Crystal, Symmetry, Theory, Result
RaEuTa2O7, "Immm, orthorhombic", DFT (r2SCAN), Eu 5d PDOS per atom integrated over occupied states 0.8; occupied Eu 5d band centre relative to EF -5.90 eV; Eu 4f PDOS per atom integrated over occupied states 6.8; occupied Eu 4f band centre relative to EF -0.24 eV; Ta 5d PDOS per atom integrated over occupied states 2.4; occupied Ta 5d band centre relative to EF -6.71 eV
CoIr6Ga5, "Immm, orthorhombic", DFT (r2SCAN), zz component of the Co electric-field-gradient tensor in its principal axis system -0.74 ×10²¹ V/m²; asymmetry parameter of the electric field gradient at Co 0.44; absolute value of the nuclear quadrupole coupling constant of cobalt 7.56 MHz; highest nuclear quadrupole resonance frequency of cobalt 1.59 MHz